Computed values

compound  space group  system  functional  largest atomic moment, m_max [Bohr magnetons]  lowest signed atom-resolved magnetic moment (positive along the largest moment) [Bohr magnetons]  net magnetic moment per 7-atom cell (sum of atomic moments) [Bohr magnetons]
Co  No. 225  free-standing (100) nanofilm (thickness 1.21 nm), thickness of 7 atomic planes  RPBE on rescaled PBEsol geometries  1.88  1.68  12.26